Calculated properties

- Al₂₄MnTi₇ (space group P4/mmm): DFT (r2SCAN) shear elastic modulus 93 GPa, modulus of elasticity 219 GPa
- AlFe₃MnB₄ (space group P4₂mc): DFT (r2SCAN) E_f -0.30 eV per atom
- SnCo₂BaN₂ (space group P1̄): DFT (r2SCAN) (remark: the magnetic order is undecided) magnetic moment per atom 0.60 Bohr magnetons per atom
- GaGe₂Sb (space group R3m): DFT (r2SCAN) computed E_g 0.00 eV
- HfScSi (space group Fmmm): DFT (r2SCAN) volume per atom 19.2 A^3/atom
- Ga₂InGe₃ (space group P3m1): DFT (r2SCAN) E_compound − E_competing phases 25 meV per atom, energy of cohesion 3.26 eV per atom
- Sn₂GaCr₂V₃ (space group I4/m), (101) surface plane: DFT (r2SCAN) vacuum work function 4.05 eV
- TiMn₂Si (space group P4/mmm): DFT (r2SCAN) magnetic moment per atom 0.79 Bohr magnetons per atom